Simulation summary

Compound & Symmetry & System & Method & Remark & Result \\
\hline
trigonal Ni2Al3 & No. 164 & Ge solute, rich limits from the elemental reference phases or the onset of spontaneous vacancy formation, neglecting secondary compound phases & PBEsol on r²SCAN geometries & the same calculation in r2SCAN missed its lab check; this route is in doubt & equilibrium activation energy for diffusion by the Ni vacancy mechanism, relative to its most stable site (Ni-rich limit) 7.27 eV; equilibrium activation energy Q for diffusion via Al vacancies in the Ni-rich limit, measured from its lowest-energy site 2.64 eV; equilibrium activation energy Q for diffusion via Ni vacancies in the Al-rich limit, measured from its lowest-energy site 3.13 eV; equilibrium activation energy for diffusion by the Al vacancy mechanism, relative to its most stable site (Al-rich limit) 3.67 eV \\
bare, unpassivated (10-10) AlN & - & surface N atom (bonded to 2 Al, and to Ti of the adsorbate; 0.3 Å above the adsorbate-free surface's top heavy atom) beside the adsorbed product of the step TiCl4 → TiCl3* + Cl*, coverage = 1.08/nm2 & r²SCAN ΔSCF on r²SCAN+rVV10 geometries & its lab check passed, but had no case like this; the product may have lower forms & EB(N 1s) (adsorbate-free surface E_vac = 0, calibrated to one experimental line) 401.43 eV; N 1s core-level shift with respect to the substrate line 0.32 eV; initial-state component of the N 1s binding energy shift with respect to the substrate line 0.73 eV; final-state (screening) contribution to the N 1s binding energy shift from the substrate line -0.41 eV \\
polar Pca2₁ phase of Hf0.5Zr0.5O2 with 12.5 cat.% Tm and compensating vacancies on 3.12% of O sites & - & no applied stress, random alloy modelled by one Hf14Zr14Tm4O62 SQS, single-domain, axis convention: 1 the longest axis, 3 parallel to P on the fluorite-referenced branch & r²SCAN+rVV10 & not checked against measurements & piezoelectric coefficient d31 2.6 pm/V; piezoelectric coefficient d32 -3.5 pm/V; piezoelectric coefficient d15 3.8 pm/V; piezoelectric coefficient d24 10.3 pm/V \\
splitting of surface-bound SiH2I2 into surface-bound SiHI2 and H on the Co/Si-terminated (100) face of CoSi already carrying 8.5 adsorbed chlorine atoms per square nanometer & - & simulation cell of 1.17 nm² in the surface plane & RPBE//rev-vdW-DF2 & the surface itself rearranges; the layer rearranges into a higher form than its reference, and a lower one may exist & Ea of the reverse step, with the products adsorbed apart as the reference 0.67 eV \\
alpha-cristobalite SiO2 (101) surface carrying 4.9 × 10¹⁴ single silanols/cm² & - & band of the rock of CH2 bonded to C and N (mixed with the rock of CH3 bonded to C; one mode per cell) at the reacting site before the step O-Hf(NEtMe)(OH)2* + H2O → O-Hf(OH)3* + HNEtMe (earlier: Hf(NEtMe)4 binds at O-H and loses NEtMe as HNEtMe, then H2O replaces the grafted group's NEtMe with OH, releasing HNEtMe (twice)), lateral cell size 1.6 nm² & DFT-PBEsol & such values missed their lab check in r2SCAN+rVV10 & harmonic vibrational wavenumber ν̃ 762 cm⁻¹ \\
amorphous Al3O3N & - & reaction Al-O + HCl → Al-Cl + H-O of one molecule with one Al-O bond, at one 1.72 Å bond picked as typical, with the attacked Al bonded to 3 O and 1 N, and the leaving O to 3 Al at angles of 109° and 144° to the bond & PBE0-D3(BJ) on r²SCAN+rVV10 geometries & the same calculation in r2SCAN+rVV10 missed its lab check on reaction energies; a learned potential made the glass; other bonds change too; the search is unsure in glasses with a metal; the molecule falls apart with no barrier; the attacked bond doesn't fully break & ΔE_rxn (vs. free molecule + empty glass, negative = favourable) 2.39 eV \\
CH3N(CH3)CH2C(CH3)O adsorbed on Al-terminated NiAl(100) & - & - & r²SCAN+rVV10//rev-vdW-DF2 & the same calculation in rev-vdW-DF2 missed its lab check & adsorption energy (negative values indicate binding) -3.63 eV; formation energy w.r.t. CH4(g) + H2O(g) + NH3(g) + H2(g) 2.48 eV \\
third transition state in the aqueous cleavage of the Si-Si bond of Si(SiH3)2(OH)-SiH3 (a cluster model of silicon) by NH3 & - & 3 further explicit waters, etchant at 1 mol/L, associative path; at this point: H transfer & ωB97M-V/SMD//B3LYP-D4 & - & IAO net charge q(Si) of the central atom 0.96 e; charge of the departing Si atom in the intrinsic atomic orbital basis -0.03 e \\